First-principles data

- wurtzite ZnO with In on 12.5% of the cation sites and compensating vacancies on 6.25% of the cation sites, stress-free, one quasi-random Zn39In6O48 cell: r²SCAN+rVV10 V/N_cation 23.96 Å³, axial ratio c/a 1.561, ⟨u⟩ 0.4033
- wz-Al₀.₇₅Sc₀.₂₅N with Zr and compensating vacancies on 6.25% and 2.08% of the cation lattice sites, respectively, (0001) film, εxx = εyy = +3%, single SQS cell (Al₃₂Sc₁₂Zr₃N₄₈): r²SCAN+rVV10 V/N_cation 23.33 Å³, axial ratio c/a 1.403, ⟨u⟩ 0.4235, mean biaxial stress (tension positive) 7.8 GPa
- Ce-alloyed polar Pca2₁ ZrO₂ with Ce on 3.12% of cation sites, unstressed, one Zr₃₁CeO₆₄ SQS, uniform polarization inversion, SA-type oxygen displacement across the cation planes, Pbcm structure on the path: r²SCAN+rVV10 volume per cation site (TS) 33.26 Å³, theoretical bandgap energy (at the transition state) 2.50 eV
- w-GaN:Lu with Lu at 8.33% of cation sites, biaxially strained (+3%) (0001) film, single Ga₄₄Lu₄N₄₈ SQS, coherent polarization reversal through the layered hexagonal phase: r²SCAN+rVV10 volume per cation site (TS) 22.74 Å³, c/a (TS) 1.438, theoretical bandgap energy (at the transition state) 1.86 eV
- monoclinic P21/c ZrO₂ with 6.25% cation-site Y doping and 1.56% of O sites vacant for charge compensation, epitaxial constraint: polar phase (001), biaxial strain +2%, orientation of lowest energy for this phase, 1 SQS, Zr₃₀Y₂O₆₃: r²SCAN+rVV10 V/N_cation 35.64 Å³, mean biaxial stress (tension positive) 0.1 GPa
- polar orthorhombic ZrO₂ (space group 29) with cation-site Ga at 6.25% and compensating O vacancies on 1.56% of the O sublattice, zero stress, one Zr₃₀Ga₂O₆₃ SQS supercell, best unconstrained minimum-energy path found for switching 32 f.u.: r²SCAN+rVV10 volume per cation site (TS) 33.88 Å³, theoretical bandgap energy (at the transition state) 3.99 eV
- polar Pca2₁ orthorhombic HfO₂, -3% biaxial strain in the (001) plane of the film: r²SCAN+rVV10 V/N_cation 31.78 Å³, ⟨δ_polar⟩ of the anions from fluorite sites 0.308 Å, mean biaxial stress (tension positive) -16.5 GPa
- polar orthorhombic Hf₀.₅Zr₀.₅O₂ (space group 29) with cation-site Ca at 3.12% and compensating O vacancies on 1.56% of the O sublattice, (001) film, εxx = εyy = -2%, single SQS cell (Zr₁₆Hf₁₅CaO₆₃): r²SCAN+rVV10 V/N_cation 32.79 Å³, ⟨δ_polar⟩ of the anions from fluorite sites 0.288 Å, mean biaxial stress (tension positive) -9.7 GPa
- tetragonal (P42/nmc) HfO2 with Gd on 6.25% of the cation sites and compensating vacancies on 1.56% of the O sites, clamped to the polar phase's (111) plane at 0% biaxial strain, in its own lowest orientation, one quasi-random Hf30Gd2O63 cell: r²SCAN+rVV10 (remark: the tetragonal cell is distorted, and is tetragonal only on average) V/N_cation 33.42 Å³, mean biaxial stress (tension positive) 0.3 GPa
- wurtzite AlN with Mg on 8.33% of the cation sites and Zr on 8.33% of the cation sites, (0001) film at 0% biaxial strain, one quasi-random Al40Mg4Zr4N48 cell: r²SCAN+rVV10 V/N_cation 21.83 Å³, axial ratio c/a 1.576, ⟨u⟩ 0.3864, mean biaxial stress (tension positive) 0.0 GPa
- layered hexagonal Al₀.₇₅Sc₀.₂₅N alloyed with Y (16.7% of the cation sublattice), flat layers imposed, in-plane lattice fixed to that of wurtzite (0001) at -3% biaxial strain, one Al₂₈Sc₁₂Y₈N₄₈ special quasirandom structure: r²SCAN+rVV10 V/N_cation 21.76 Å³, axial ratio c/a 1.463, mean biaxial stress (tension positive) -32.9 GPa
- w-GaN:Y with Y at 16.7% of cation sites, 0 GPa, Ga₄₀Y₈N₄₈ quasirandom supercell, single configuration: r²SCAN+rVV10 V/N_cation 24.51 Å³, axial ratio c/a 1.597, ⟨u⟩ 0.3822